ScSbSeTe₂, isolated sheet, double layer, interlayer rotation 180°, Te at the Se top site
functional: PBE+D3(BJ)
remark: doubtful
work function Φ: 5.6 eV